DFT results

WMnCo2 (space group Fm-3m) by r²SCAN → density of states at the Fermi level with spin-orbit coupling 0.27 per eV per atom, spin-orbit-corrected cohesive energy E_coh 5.08 eV per atom